Simulation summary

Task: estimate the DFT-r2SCAN result for SrCaPd<sub>2</sub>Al<sub>4</sub> in Amm2.
Answer: computed band gap 0.00 eV

Q: What does DFT-r2SCAN give for Ba<sub>12</sub>Cl<sub>5</sub>F<sub>19</sub> in P-62m?
A: The gap slope with pressure is -1.6 meV/GPa, the computed gap slope with log volume is 0.09 eV, the computed least direct gap slope with log volume is 0.09 eV and the hydrostatic bulk modulus is 55.6 GPa.

Task: estimate the DFT-r2SCAN result for Li<sub>2</sub>TeO<sub>4</sub> in P4<sub>1</sub>22.
Answer: hole mass (in the ab plane) 6.2 m_e and hole mass (along c) 27 m_e

Task: estimate the r²SCAN+rVV10 shifted to the HSE06 gap result for Li<sub>4</sub>Pa<sub>3</sub>Se<sub>8</sub> in R-3m.
Answer: refractive index at long wavelengths 2.31, electronic permittivity 5.33, refractive index at 589 nm 2.56, birefringence at long wavelengths 0.177, birefringence at 589 nm 0.389 and onset of direct absorption at 1 per μm 2.10 eV

Q: What does DFT-r2SCAN give for Tl<sub>2</sub>UO<sub>4</sub> in I4/mmm?
A: The energy above hull is 13 meV/atom, the cohesive energy is 5.26 eV/atom, the density is 8.98 g/cm³ and the formation energy with spin-orbit coupling is -2.237 eV/atom.

Task: estimate the DFT-r2SCAN result for Sc<sub>2</sub>Pd<sub>2</sub>Zn<sub>3</sub> in C2/m.
Answer: mean Bader charge (Sc) 1.58 e, mean Bader charge (Pd) -1.32 e and mean Bader charge (Zn) -0.18 e

Task: estimate the DFT-r2SCAN result for Ti<sub>5</sub>Ir<sub>4</sub>In in P4/mmm.
Answer: interband ε2 (0.5 eV) 53, interband ε2 (0.75 eV) 37, interband ε2 (1 eV) 26, interband ε2 (1.25 eV) 20, interband ε2 (1.5 eV) 26 and interband ε2 (2 eV) 26

Q: What does DFT-r2SCAN give for AgW3O9F in Cc?
A: The electrons per atom (filled shells, Ag 4d) is 9.8, the band centre from the valence band top (filled shells, Ag 4d) is -1.14 eV, the electrons per atom (filled shells, W 5d) is 3.0, the band centre from the valence band top (filled shells, W 5d) is -5.45 eV, the electrons per atom (filled shells, O 2p) is 4.8 and the band centre from the valence band top (filled shells, O 2p) is -3.82 eV.

Task: estimate the DFT-r2SCAN result for Ni3Co2Te8 in C2/m.
Answer: states at the Fermi level per eV per atom of its element (Ni 3d) 0.64, states at the Fermi level per eV per atom of its element (Co 3d) 0.52, states at the Fermi level per eV per atom of its element (Te 5s) 0.018 and states at the Fermi level per eV per atom of its element (Te 5p) 0.44

Task: estimate the DFT-HSE06 result for SrTl<sub>2</sub>Po<sub>2</sub> in R-3m.
Answer: computed band gap 1.33 eV

Q: What does r²SCAN+rVV10 give for AgGe<sub>5</sub>Te<sub>6</sub> in C2/m?
A: The plasma frequency is 3.65 eV, the rms Fermi velocity is 5.51 ×10⁵ m/s, the resistivity times mean free path is 21.5 ×10⁻¹⁶ Ω m², the lowest plasma frequency is 3.34 eV, the highest plasma frequency is 4.13 eV and the resistivity times mean free path along best axis is 17.6 ×10⁻¹⁶ Ω m².

Task: estimate the DFT-r2SCAN result for IrZnGe<sub>2</sub> in Cmcm.
Answer: absorption of a small sphere in water (400 to 700 nm) 11 μm²/μm³ and absorption of a small sphere in water (700 to 1350 nm) 4.9 μm²/μm³

Q: What does DFT-r2SCAN give for V3PN in Cmcm?
A: The interband ε2 (3 eV) is 13 and the interband ε2 (5 eV) is 9.1.

Task: estimate the DFT-r2SCAN result for L21 ScNi<sub>2</sub>Al.
Answer: formation energy -0.62 eV/atom

Task: estimate the r²SCAN+rVV10 result for SrGaBi in Pnma.
Answer: resistivity times mean free path along worst axis 473 ×10⁻¹⁶ Ω m²

Q: What does DFT-r2SCAN give for Zr<sub>2</sub>Cu<sub>4</sub>Zn<sub>5</sub> in Fmmm?
A: The interband ε2 (0.5 eV) is 50, the interband ε2 (0.75 eV) is 51, the interband ε2 (1 eV) is 49, the interband ε2 (1.25 eV) is 49, the interband ε2 (1.5 eV) is 36 and the interband ε2 (2 eV) is 24.